First-principles data

* Sb4O2S3 (P-1): r2SCAN + spin-orbit coupling hole-band spin splitting 0.00 meV, spin-splitting coefficient αVB 0.00 eV Å, conduction-band spin splitting 0.00 meV, spin-splitting strength α in the conduction band 0.00 eV Å
* Ba2CdUO6 (Fm-3m): r2SCAN + spin-orbit coupling hole-band spin splitting 0.00 meV, spin-splitting coefficient αVB 0.00 eV Å, conduction-band spin splitting 0.00 meV, spin-splitting strength α in the conduction band 0.00 eV Å
* BaAtF (P4/nmm): r2SCAN + spin-orbit coupling hole-band spin splitting 0.00 meV, spin-splitting coefficient αVB 0.00 eV Å, conduction-band spin splitting 0.00 meV, spin-splitting strength α in the conduction band 0.00 eV Å
* Ac3Al5SnO14 (P321): r2SCAN + spin-orbit coupling hole-band spin splitting 38 meV, spin-splitting coefficient αVB 0.17 eV Å, conduction-band spin splitting 0.00 meV
* CsNaSnF6 (Pbcn): r2SCAN + spin-orbit coupling hole-band spin splitting 0.00 meV, spin-splitting coefficient αVB 0.00 eV Å, conduction-band spin splitting 0.00 meV, spin-splitting strength α in the conduction band 0.00 eV Å
* anhydrous carnotite (KUVO6): r2SCAN + spin-orbit coupling hole-band spin splitting 0.00 meV, spin-splitting coefficient αVB 0.00 eV Å, conduction-band spin splitting 0.00 meV, spin-splitting strength α in the conduction band 0.00 eV Å
* beta-salt of tartar: r2SCAN + spin-orbit coupling hole-band spin splitting 0.00 meV, spin-splitting coefficient αVB 0.00 eV Å, conduction-band spin splitting 0.00 meV, spin-splitting strength α in the conduction band 0.00 eV Å
* CsKSeO3 (P-3m1): r2SCAN + spin-orbit coupling hole-band spin splitting 0.00 meV, spin-splitting coefficient αVB 0.00 eV Å, conduction-band spin splitting 0.00 meV, spin-splitting strength α in the conduction band 0.00 eV Å